Q: What does DFT (PBEsol) give for Co at a Ru site of the [1-10] Σ9 (221) symmetric tilt grain boundary in RuAl with the CsCl structure (area per solute atom of 0.80 nm²) (remark: not checked against measurements)?
A: The solute segregation energy to the energetically preferred site from a substitutional site in bulk RuAl (negative if bound) is 0.26 eV.

Q: What does rev-vdW-DF2 give for the band of the C-C stretch of CH3 bonded to C (mixed with the rock of CH3 bonded to C; the highest in wavenumber of 3 such; one mode per cell) at the reacting site after the step Si-H* + Hf(NEtMe)4 → Si-Hf(NEtMe)3* + HNEtMe on H-terminated Si(100)-(2×1) (one H per dimer atom) (supercell cross-section 1.2 nm²) (remark: the product may have lower forms)?
A: The harmonic vibrational frequency is 1043 cm^-1.

Task: estimate the r2SCAN + one-dimensional multiphonon theory with HSE06 coupling result for Ir on Al's site in wurtzite AlN (P63mc) (net spin 3 μB at charge -1 and 2 μB at charge -2) (remark: from an extrapolated curve; such values missed their lab check badly, and real capture can be far faster).
Answer: direct multiphonon electron capture cross-section at 300 K, charge state -1 5.2e-17 cm²

Task: estimate the binary-encounter-Bethe (BEB) theory on G0W0 levels//ωB97X-D3(BJ) result for gaseous TaClBr (name: bromochlorotantalum) (remark: not checked against measurements; a ground state's spin is unsure).
Answer: total ionization cross section at an incident electron energy of 70 eV 13.4 Å², total ionization cross section at an incident electron energy of 100 eV 12.5 Å², total ionization cross section at an incident electron energy of 200 eV 9.47 Å², total ionization cross section at an incident electron energy of 500 eV 5.36 Å² and total ionization cross section at an incident electron energy of 1000 eV 3.20 Å²

Task: estimate the ωB97M-V/SMD//B3LYP-D4 result for the first transition state in the aqueous cleavage of the Sn-O bond of Sn(CH3)(OH)2-OSn(OH)2CH3 (a cluster model of a tin-oxo resist) by two HF (3 further explicit waters, etchant at 1 mol/L, its parts already together, a path on which the metal first binds the new group; at this point: Sn-F forms and H transfer).
Answer: Sn-O Wiberg bond order (bond to the leaving group) 0.44, partial charge on the central Sn from IAO population analysis 1.84 e, charge of the departing O atom in the intrinsic atomic orbital basis -0.87 e and Wiberg bond index (WBI) for the incipient Sn–F bond 0.09

Q: What does optB86b-vdW on r2SCAN geometries give for an interstitial Ga atom in iridium monosilicide (IrSi) (No. 62) (remark: not checked against measurements; it pushes an atom of Si off its site)?
A: The solution energy of Ga relative to bulk Ga is 1.96 eV.

Q: What does DFT (r2SCAN) give for an In atom (bonded to 5 O and 1 H; to 5 O without the defect; 1.95 Å from the defect) at interstitial H (charge -1; as H on metal; nearest metals Ga at 1.7 Å, In at 1.9 Å, In at 2.4 Å, Ga at 2.9 Å and Ga at 3.4 Å) in amorphous In-Ga oxide (In:Ga = 1:2) (remark: not checked against measurements; a learned potential made the glass; usually not the lowest form at this charge; without the cell's charged background, about 0.2 eV higher per unit of positive charge; with the core hole its sign may differ)?
A: The initial-state chemical shift of the In 1s binding energy from its mean in the defect-free film is -0.26 eV and the In 1s binding energy shift in the initial-state approximation, relative to the same atom without the defect is -0.39 eV.

Task: estimate the r2SCAN ΔSCF on r2SCAN+rVV10 geometries result for a C atom (in CH3Zn; bonded to 3 H and Zn) of reacted ZnMe2 (split into CH3Zn (on Ge) and CH3 (on Si)) on H:Si<sub>0.5</sub>Ge<sub>0.5</sub>(100)-(2×1) with both atoms of every dimer singly H-terminated (0.82 nm⁻² coverage) (remark: not checked against measurements; one random arrangement of the alloy; other products may be lower; a charge-transfer final state, so the main line may lie higher).
Answer: core-level C 1s binding-energy shift (relative to C bonded to 3 H and Zn in gaseous ZnMe2) -1.00 eV and final-state (screening) part of the C 1s shift (relative to C bonded to 3 H and Zn in gaseous ZnMe2) -1.61 eV